Calculated properties

InGaZnO₄ in the amorphous phase, O atom (bonded to 1 In and 2 Ga; 3.13 Å from the defect) at an O vacancy (charge +2; the missing O was bonded to 2 Ga and 1 Zn; nearest metals Ga at 1.6 Å, Zn at 1.9 Å, Zn at 2.5 Å, Ga at 2.8 Å and Zn at 3.1 Å)
functional: r²SCAN
remark: such values missed their lab check; a learned potential made the glass; includes a lasting rearrangement of the glass
NQCC C_Q for ¹⁷O: 5.42 MHz
EFG asymmetry parameter η: 0.49

amorphous Ga-Zn-O with Ga:Zn = 1:1, O atom (bonded to 2 Ga and 2 Zn; 3.96 Å from the defect) at interstitial H (charge -1; as a hydroxyl; nearest metals Ga at 2.5 Å, Ga at 2.5 Å, Zn at 2.5 Å, Zn at 2.6 Å and Zn at 2.8 Å)
functional: r²SCAN
remark: such values missed their lab check; a learned potential made the glass; metals trap two of the electrons, and in HSE06 such forms are almost never as stable as charge +1
NQCC C_Q for ¹⁷O: 2.20 MHz
EFG asymmetry parameter η: 0.54

non-crystalline In–Ga–Zn oxide with [In]:[Ga]:[Zn] = 2:1:2, O atom (bonded to 2 In and 2 Zn; 3.06 Å from the defect) at an O vacancy holding one H (charge -1; as H on metal; the missing O was bonded to 3 In; nearest metals In at 2.1 Å, In at 2.1 Å, In at 2.2 Å, Ga at 3.3 Å and In at 3.3 Å)
functional: LAK on r²SCAN geometries
remark: such values missed their lab check; a learned potential made the glass; metals trap two of the electrons, and in HSE06 such forms are almost never as stable as charge +1
NQCC C_Q for ¹⁷O: -1.69 MHz

amorphous In-Ga-Zn oxide (In:Ga:Zn = 3:1:2), O atom (bonded to 2 In and 1 Zn at 1.91 to 2.07 Å), defect-free, quenched sample 1
functional: r²SCAN
remark: such values missed their lab check; a learned potential made the glass
NQCC C_Q for ¹⁷O: 4.45 MHz
EFG asymmetry parameter η: 0.17

amorphous In-Ga-Zn oxide (In:Ga:Zn = 1:1:4), O atom (bonded to 4 Zn; 3.26 Å from the defect) at an O vacancy holding one H (charge -1; as H on metal; the missing O was bonded to 4 Zn; nearest metals Zn at 1.1 Å, Zn at 1.6 Å, Zn at 2.2 Å, Zn at 3.2 Å and Zn at 3.3 Å)
functional: LAK on r²SCAN geometries
remark: such values missed their lab check; a learned potential made the glass; metals trap two of the electrons, and in HSE06 such forms are almost never as stable as charge +1; includes a lasting rearrangement of the glass
NQCC C_Q for ¹⁷O: -2.08 MHz

amorphous In-Ga oxide (In:Ga = 1:2), O atom (bonded to 3 Ga; 3.92 Å from the defect) at interstitial H (charge +1; as a hydroxyl; nearest metals Ga at 2.4 Å, Ga at 2.5 Å, In at 2.6 Å, In at 2.9 Å and In at 3.1 Å)
functional: r²SCAN
remark: such values missed their lab check; a learned potential made the glass
NQCC C_Q for ¹⁷O: 4.43 MHz
EFG asymmetry parameter η: 0.80

non-crystalline In–Ga–Zn oxide with [In]:[Ga]:[Zn] = 2:2:1, O atom (bonded to 1 In, 1 Ga and 3 Zn; to 1 Ga and 2 Zn without the defect; 2.56 Å from the defect) at interstitial H (charge -1; as H on metal; nearest metals Zn at 1.7 Å, Ga at 1.7 Å, Ga at 3.1 Å, Ga at 3.4 Å and Zn at 3.5 Å)
functional: HSE06 on r²SCAN geometries
remark: such values missed their lab check; a learned potential made the glass; usually not the lowest form at this charge
NQCC C_Q for ¹⁷O: 1.85 MHz

amorphous In-Ga-Zn oxide (In:Ga:Zn = 1:4:1), O atom (bonded to 3 Ga; 2.50 Å from the defect) at an O vacancy holding one H (charge -1; as H on metal; the missing O was bonded to 1 In and 2 Ga; nearest metals Ga at 1.7 Å, In at 1.8 Å, Ga at 2.3 Å, Ga at 3.2 Å and Ga at 3.3 Å)
functional: LAK on r²SCAN geometries
remark: such values missed their lab check; a learned potential made the glass; metals trap two of the electrons, and in HSE06 such forms are almost never as stable as charge +1
NQCC C_Q for ¹⁷O: 5.50 MHz

amorphous In-Ga-Zn oxide (In:Ga:Zn = 1:1:2), O atom (bonded to 1 Ga and 2 Zn at 1.83 to 1.93 Å), defect-free, quenched sample 4
functional: HSE06 on r²SCAN geometries
remark: such values missed their lab check; a learned potential made the glass
NQCC C_Q for ¹⁷O: 5.44 MHz

amorphous In-Zn-O with In:Zn = 1:1, O atom (bonded to 3 In and 1 Zn; 2.51 Å from the defect) at interstitial H (charge -1; as a hydroxyl; nearest metals In at 2.6 Å, In at 2.6 Å, Zn at 2.7 Å, In at 2.7 Å and In at 2.9 Å)
functional: r²SCAN
remark: such values missed their lab check; a learned potential made the glass; it may ionize in a larger cell; metals trap two of the electrons, and in HSE06 such forms are almost never as stable as charge +1
NQCC C_Q for ¹⁷O: 2.58 MHz
EFG asymmetry parameter η: 0.77

amorphous In-Zn oxide (In:Zn = 2:1), O atom (bonded to 4 In; 3.64 Å from the defect) at an O vacancy holding one H (charge +1; as H on metal; the missing O was bonded to 3 In; nearest metals In at 2.0 Å, In at 2.1 Å, In at 2.8 Å, In at 3.3 Å and In at 3.7 Å)
functional: HSE06 on r²SCAN geometries
remark: such values missed their lab check; a learned potential made the glass
NQCC C_Q for ¹⁷O: -3.12 MHz

amorphous In-Zn-O with In:Zn = 5:1, O atom (bonded to 2 In and 1 Zn; 3.30 Å from the defect) at an O vacancy (charge +2; the missing O was bonded to 4 In and 1 Zn; nearest metals Zn at 2.2 Å, In at 2.5 Å, In at 2.6 Å, In at 2.7 Å and In at 2.8 Å)
functional: HSE06 on r²SCAN geometries
remark: such values missed their lab check; a learned potential made the glass
NQCC C_Q for ¹⁷O: 5.08 MHz

In₂O₃ in the amorphous phase, O atom (bonded to 4 In; 3.63 Å from the defect) at interstitial H (charge -1; as a hydroxyl; nearest metals In at 2.6 Å, In at 2.7 Å, In at 3.0 Å, In at 3.1 Å and In at 3.2 Å)
functional: HSE06 on r²SCAN geometries
remark: such values missed their lab check; a learned potential made the glass; it may ionize in a larger cell; metals trap two of the electrons, and in HSE06 such forms are almost never as stable as charge +1; includes a lasting rearrangement of the glass
NQCC C_Q for ¹⁷O: -1.64 MHz

non-crystalline In–Ga–Zn oxide with [In]:[Ga]:[Zn] = 1:3:6, O atom (bonded to 2 In and 2 Zn; 2.84 Å from the defect) at an O vacancy holding one H (charge +1; as H on metal; the missing O was bonded to 1 In and 2 Zn; nearest metals Zn at 1.9 Å, In at 2.1 Å, Zn at 2.4 Å, Zn at 3.0 Å and Zn at 3.0 Å)
functional: HSE06 on r²SCAN geometries
remark: such values missed their lab check; a learned potential made the glass
NQCC C_Q for ¹⁷O: -3.30 MHz

amorphous In-Ga-Zn oxide (In:Ga:Zn = 4:1:1), O atom (bonded to 4 In at 2.11 to 2.21 Å), defect-free, quenched sample 1
functional: r²SCAN
remark: such values missed their lab check; a learned potential made the glass
NQCC C_Q for ¹⁷O: -1.53 MHz
EFG asymmetry parameter η: 0.70

amorphous In-Ga-O with In:Ga = 1:1, O atom (neighbours Ga at 1.81 Å (which has 4 O), In at 2.08 Å (5 O), In at 2.20 Å (6 O); 2.58 Å from the defect) at interstitial H (charge -1; as H on metal; nearest metals In at 1.8 Å, Ga at 2.7 Å, In at 2.8 Å, Ga at 2.9 Å and Ga at 3.1 Å)
functional: HSE06 on r²SCAN geometries
remark: such values missed their lab check; a learned potential made the glass; usually not the lowest form at this charge
NQCC C_Q for ¹⁷O: 4.93 MHz
EFG asymmetry parameter η: 0.14

non-crystalline In–Ga–Zn oxide with [In]:[Ga]:[Zn] = 5:1:3, O atom (bonded to 1 In, 1 Ga and 1 Zn at 1.80 to 2.19 Å), non-defective cell, melt-quench realization 1
functional: HSE06 on r²SCAN geometries
remark: such values missed their lab check; a learned potential made the glass
NQCC C_Q for ¹⁷O: 5.21 MHz

amorphous Ga-Zn-O with Ga:Zn = 1:5, O atom (bonded to 1 Ga and 3 Zn; 2.91 Å from the defect) at an O vacancy holding one H (charge -1; as H on metal; the missing O was bonded to 4 Zn; nearest metals Zn at 1.7 Å, Zn at 2.1 Å, Zn at 2.2 Å, Zn at 2.7 Å and Ga at 3.1 Å)
functional: r²SCAN
remark: such values missed their lab check; a learned potential made the glass; it may ionize in a larger cell; metals trap two of the electrons, and in HSE06 such forms are almost never as stable as charge +1
NQCC C_Q for ¹⁷O: 2.49 MHz
EFG asymmetry parameter η: 0.15

amorphous In-Zn-O with In:Zn = 1:2, O atom (bonded to 1 In and 3 Zn; 3.01 Å from the defect) at an O vacancy (charge 0; the missing O was bonded to 4 In; nearest metals In at 1.7 Å, In at 1.8 Å, In at 2.5 Å, Zn at 2.9 Å and In at 2.9 Å)
functional: HSE06 on r²SCAN geometries
remark: such values missed their lab check; a learned potential made the glass; includes a lasting rearrangement of the glass
NQCC C_Q for ¹⁷O: -2.86 MHz

non-crystalline In–Ga–Zn oxide with [In]:[Ga]:[Zn] = 1:3:2, O atom (bonded to 2 Ga and 1 Zn; 3.09 Å from the defect) at an O vacancy holding one H (charge -1; as H on metal; the missing O was bonded to 1 Ga and 3 Zn; nearest metals Ga at 1.6 Å, Zn at 1.6 Å, Ga at 2.0 Å, Ga at 3.2 Å and Ga at 3.3 Å)
functional: HSE06 on r²SCAN geometries
remark: such values missed their lab check; a learned potential made the glass; it may ionize in a larger cell; metals trap two of the electrons, and in HSE06 such forms are almost never as stable as charge +1
NQCC C_Q for ¹⁷O: 4.21 MHz

amorphous Ga-Zn-O with Ga:Zn = 1:2, O atom (bonded to 2 Ga and 1 Zn; 2.75 Å from the defect) (the higher in coupling of 2 such) at an O vacancy (charge +2; the missing O was bonded to 1 Ga and 2 Zn; nearest metals Zn at 2.1 Å, Ga at 2.5 Å, Zn at 2.5 Å, Ga at 2.6 Å and Ga at 3.7 Å)
functional: HSE06 on r²SCAN geometries
remark: such values missed their lab check; a learned potential made the glass
NQCC C_Q for ¹⁷O: 5.31 MHz

amorphous In-Ga oxide (In:Ga = 3:1), O atom (bonded to 3 In and 1 Ga at 1.90 to 2.48 Å), defect-free, quenched sample 2
functional: LAK on r²SCAN geometries
remark: such values missed their lab check; a learned potential made the glass
NQCC C_Q for ¹⁷O: -2.26 MHz

non-crystalline In–Ga–Zn oxide with [In]:[Ga]:[Zn] = 4:2:3, O atom (bonded to 1 In and 2 Ga; 1.99 Å from the defect) at interstitial H (charge -1; as a hydroxyl; nearest metals Zn at 2.4 Å, Zn at 2.4 Å, Ga at 2.5 Å, Zn at 2.6 Å and Ga at 2.8 Å)
functional: r²SCAN
remark: such values missed their lab check; a learned potential made the glass; it may ionize in a larger cell; metals trap two of the electrons, and in HSE06 such forms are almost never as stable as charge +1
NQCC C_Q for ¹⁷O: 4.73 MHz
EFG asymmetry parameter η: 0.09

amorphous In-Zn-O with In:Zn = 1:5, O atom (bonded to 1 In and 3 Zn; 2.51 Å from the defect) at interstitial H (charge -1; as H on metal; nearest metals Zn at 1.7 Å, Zn at 1.9 Å, In at 2.5 Å, Zn at 2.6 Å and Zn at 2.7 Å)
functional: r²SCAN
remark: such values missed their lab check; a learned potential made the glass; usually not the lowest form at this charge
NQCC C_Q for ¹⁷O: -2.45 MHz
EFG asymmetry parameter η: 0.53